When orthorhombic Eu₂O₇RhSb (Imma) is calculated with r²SCAN, the ⟨V_Bader⟩(Eu) is 15.1 Å³, the ⟨V_Bader⟩(Rh) is 12.0 Å³, the ⟨V_Bader⟩(Sb) is 9.1 Å³ and the ⟨V_Bader⟩(O) is 12.6 Å³.

When tetragonal GeSeY (I4/mmm) is calculated with r²SCAN, the ⟨V_Bader⟩(Y) is 15.1 Å³, the ⟨V_Bader⟩(Ge) is 24.3 Å³ and the ⟨V_Bader⟩(Se) is 28.6 Å³.

When MgPd5P (P4/mmm) is calculated with r²SCAN, the ⟨V_Bader⟩(Mg) is 5.4 Å³, the ⟨V_Bader⟩(Pd) is 17.6 Å³ and the ⟨V_Bader⟩(P) is 12.2 Å³.

We ran r²SCAN on ZrTiAgAu (P4mm) and found that its ⟨V_Bader⟩(Zr) is 17.0 Å³, its ⟨V_Bader⟩(Ti) is 14.3 Å³, its ⟨V_Bader⟩(Ag) is 19.9 Å³ and its ⟨V_Bader⟩(Au) is 22.9 Å³.

We ran r²SCAN on monoclinic Hf₂MnS₆Tl₂ (C2/m) and found that its ⟨V_Bader⟩(Tl) is 30.3 Å³, its ⟨V_Bader⟩(Mn) is 11.6 Å³, its ⟨V_Bader⟩(Hf) is 12.2 Å³ and its ⟨V_Bader⟩(S) is 28.0 Å³.

We ran r²SCAN on monoclinic Co₄Fe (C2/m) and found that its ⟨V_Bader⟩(Fe) is 10.8 Å³ and its ⟨V_Bader⟩(Co) is 11.2 Å³.

We ran r²SCAN on Ca3Rh8B6 (Fmmm) and found that its ⟨V_Bader⟩(Ca) is 12.7 Å³, its ⟨V_Bader⟩(Rh) is 17.3 Å³ and its ⟨V_Bader⟩(B) is 8.6 Å³.

We ran r²SCAN on tetragonal Au₂Rb₅Te (I4/mcm) and found that its ⟨V_Bader⟩(Rb) is 34.6 Å³, its ⟨V_Bader⟩(Au) is 48.2 Å³ and its ⟨V_Bader⟩(Te) is 71.8 Å³.

We ran r2SCAN+U on Sr3Cr2ZrO9 (C2) and found that its ⟨V_Bader⟩(Sr) is 15.7 Å³, its ⟨V_Bader⟩(Cr) is 6.7 Å³, its ⟨V_Bader⟩(Zr) is 9.5 Å³ and its ⟨V_Bader⟩(O) is 12.4 Å³.

We ran r²SCAN on tetragonal AuCu₂La₅ (I4/mcm) and found that its ⟨V_Bader⟩(La) is 28.0 Å³, its ⟨V_Bader⟩(Cu) is 25.0 Å³ and its ⟨V_Bader⟩(Au) is 36.4 Å³.

We ran r²SCAN on orthorhombic Al₅Ca₂Pd₃ (Ibam) and found that its ⟨V_Bader⟩(Ca) is 13.8 Å³, its ⟨V_Bader⟩(Pd) is 31.0 Å³ and its ⟨V_Bader⟩(Al) is 13.6 Å³.

We ran r²SCAN on tetragonal Fe₂Nd₂O₃Se₂ (I4/mmm) and found that its ⟨V_Bader⟩(Nd) is 17.6 Å³, its ⟨V_Bader⟩(Fe) is 10.6 Å³, its ⟨V_Bader⟩(O) is 12.8 Å³ and its ⟨V_Bader⟩(Se) is 28.2 Å³.

When orthorhombic AsNbZr (Pnma) is calculated with r²SCAN, the ⟨V_Bader⟩(Zr) is 15.5 Å³, the ⟨V_Bader⟩(Nb) is 17.7 Å³ and the ⟨V_Bader⟩(As) is 21.6 Å³.

When Cs2GeSiTe4 (Fddd) is calculated with r2SCAN+rVV10, the ⟨V_Bader⟩(Cs) is 43.1 Å³, the ⟨V_Bader⟩(Ge) is 24.4 Å³, the ⟨V_Bader⟩(Si) is 16.0 Å³ and the ⟨V_Bader⟩(Te) is 50.8 Å³.

We ran r2SCAN+U on monoclinic Ba₂MnO₈P₂ (P2₁/c) and found that its ⟨V_Bader⟩(Ba) is 25.1 Å³, its ⟨V_Bader⟩(Mn) is 10.3 Å³, its ⟨V_Bader⟩(P) is 2.8 Å³ and its ⟨V_Bader⟩(O) is 16.1 Å³.

We ran r2SCAN+rVV10 on triclinic C₉H₁₀BrIO (P1̄) and found that its ⟨V_Bader⟩(C) is 10.4 Å³, its ⟨V_Bader⟩(H) is 6.9 Å³, its ⟨V_Bader⟩(O) is 14.1 Å³, its ⟨V_Bader⟩(I) is 30.2 Å³ and its ⟨V_Bader⟩(Br) is 39.9 Å³.

When monoclinic C₁₀H₆O₂S₂ (P2₁/c) is calculated with r2SCAN+rVV10, the ⟨V_Bader⟩(C) is 10.3 Å³, the ⟨V_Bader⟩(H) is 6.1 Å³, the ⟨V_Bader⟩(O) is 17.3 Å³ and the ⟨V_Bader⟩(S) is 23.4 Å³.

We ran r2SCAN+rVV10 on La4GePS2 (P2/m) and found that its ⟨V_Bader⟩(La) is 22.9 Å³, its ⟨V_Bader⟩(Ge) is 34.6 Å³, its ⟨V_Bader⟩(P) is 32.4 Å³ and its ⟨V_Bader⟩(S) is 30.0 Å³.

We ran r2SCAN+rVV10 on monoclinic C₇H₁₄CuN₄S₂ (P2₁) and found that its ⟨V_Bader⟩(Cu) is 11.2 Å³, its ⟨V_Bader⟩(C) is 9.0 Å³, its ⟨V_Bader⟩(N) is 14.2 Å³, its ⟨V_Bader⟩(H) is 5.9 Å³ and its ⟨V_Bader⟩(S) is 29.6 Å³.

When orthorhombic ordered ScGa₀.₅Al₁.₅ (Fmmm) is calculated with r²SCAN, the ⟨V_Bader⟩(Sc) is 12.2 Å³, the ⟨V_Bader⟩(Ga) is 26.5 Å³ and the ⟨V_Bader⟩(Al) is 19.0 Å³.

When tetragonal CuLiO₂Se₂Tb₂ (P4̄m2) is calculated with r²SCAN, the ⟨V_Bader⟩(Li) is 3.2 Å³, the ⟨V_Bader⟩(Tb) is 15.1 Å³, the ⟨V_Bader⟩(Cu) is 15.3 Å³, the ⟨V_Bader⟩(O) is 12.3 Å³ and the ⟨V_Bader⟩(Se) is 29.8 Å³.

We ran r²SCAN on tetragonal Cu₃Pt (I4/mmm) and found that its ⟨V_Bader⟩(Pt) is 17.7 Å³ and its ⟨V_Bader⟩(Cu) is 10.8 Å³.

When monoclinic C₁₂H₁₆CuN₄O₄ (P2₁/c) is calculated with r2SCAN+rVV10, the ⟨V_Bader⟩(N) is 12.2 Å³, the ⟨V_Bader⟩(H) is 6.3 Å³, the ⟨V_Bader⟩(Cu) is 9.7 Å³, the ⟨V_Bader⟩(C) is 9.1 Å³ and the ⟨V_Bader⟩(O) is 15.7 Å³.

When orthorhombic CrFe₅Ir₆ (Immm) is calculated with r²SCAN, the ⟨V_Bader⟩(Cr) is 9.1 Å³, the ⟨V_Bader⟩(Fe) is 9.4 Å³ and the ⟨V_Bader⟩(Ir) is 17.4 Å³.